formula  system  method  remark  C44 [GPa]  C55 [GPa]  C66 [GPa]
Hf0.5Zr0.5O2 in space group Pca2₁ (No. 29)  (001) film at -2% biaxial strain, one quasi-random Hf16Zr16O64 cell, single domain, axis 1 the long one and 3 along the polarization as counted from fluorite  r²SCAN+rVV10  not checked against measurements  97  107  154